Computed values

Ba3La4O9 (space group R3) was studied in MGGAC, where its electron band mass equals 0.76 m_0.

In2AlGaSe4 (space group P1) was studied in r²SCAN, where its electron band mass equals 0.28 m_0.

KBaP (space group F-43m) was studied in TASK, where its electron band mass equals 1.40 m_0.

Within TASK, Li2SrPbSb2 (space group P-3m1) (remark: doubtful) is found to have an electron band mass of 0.22 m_0.

Within r²SCAN, NaTlCdSe2 (space group C2/m) is found to have an electron band mass of 0.23 m_0.

Within PBEsol, Cs2ZnO2 (space group I4/mmm) is found to have an electron band mass of 0.49 m_0.

RbAuS2 (space group P4/mbm) was studied in PBEsol, where its electron band mass equals 0.63 m_0.

Ba3GeO (space group Imma) was studied in r²SCAN (remark: doubtful: the gap is so narrow that the bands may be inverted), where its electron band mass equals 0.20 m_0.

tetragonal scheelite lutetium niobate was studied in r²SCAN (remark: doubtful), where its electron band mass equals 2.30 m_0.

ordered K0.5Na0.5GeH3 (space group Pm) was studied in r²SCAN+D3(BJ)-ATM, where its electron band mass equals 0.39 m_0.

Within r²SCAN, CsB2NbO6 (space group R-3m) (remark: doubtful) is found to have an electron band mass of 1.15 m_0.

Within r²SCAN+rVV10, SrMg5P4 (space group P-3m1) is found to have an electron band mass of 0.46 m_0.

Within HSE06, NaAlZrO4 (space group I-4) is found to have an electron band mass of 0.60 m_0.

AgBaIrH6 (space group F-43m) was studied in revTPSS, where its electron band mass equals 0.68 m_0.

TlCdRhI6 (space group P312) was studied in PBEsol, where its electron band mass equals 0.58 m_0.

Within PBEsol, LaBiO4 (space group I41/a) is found to have an electron band mass of 0.41 m_0.

Ga2Al4P3Sb3 (space group P-4m2) was studied in AM05, where its electron band mass equals 0.13 m_0.

GaAl2P2As (space group I-4m2) was studied in PBEsol+D3 (remark: doubtful), where its electron band mass equals 0.33 m_0.

CsNa2ScCl6 (space group R3) was studied in HISS (remark: doubtful), where its electron band mass equals 6.72 m_0.

CaGa2O4 (space group Fd-3m) was studied in vdW-DF-C09, where its electron band mass equals 0.30 m_0.

LiLuRuH6 (space group F-43m) was studied in LDA, where its electron band mass equals 0.63 m_0.

Ag3Cl2At (space group Imm2) was studied in PBEsol+SOC, where its electron band mass equals 0.13 m_0.

Mg3HgO4 (space group Cmmm) was studied in PBEsol, where its electron band mass equals 0.22 m_0.

Ga2AlP2As (space group Imm2) was studied in PBEsol (remark: doubtful), where its electron band mass equals 0.36 m_0.